Computed values

PBEsol predicts that VCu6In (P4/mmm) (on the lattice of VPd6In) has a net spin moment of 0.29 μB per atom. PBEsol gives NpS (Pm-3m) a net spin moment of 2.25 μB per atom. r2SCAN gives FeSiAl (I4mm, No. 107) a net spin moment of 0.33 μB per atom. r2SCAN gives the Eu-Ni-Ga compound EuNiGa₆ (P4/mmm, No. 123) a net spin moment of 0.86 μB per atom.